DFT results

compound; symmetry; case; method; result
SrPtGa; P-6m2; -; PBEsol; "DOS near EF (about ±0.2 eV) 0.568 states/eV per atom; Fermi-surface average of vF 5.787 10⁵ m/s; GH 19.32 GPa; E_VRH 52.90 GPa; single-crystal elastic constant C11 126.2 GPa; single-crystal elastic constant C12 100.0 GPa"
trigonal HfTi2TaN4; P3m1, No. 156; Nb_Ta (site 2 of 2), dopant: Nb, 25%; AM05; DOS near EF (about ±0.4 eV) 0.368 states/eV per atom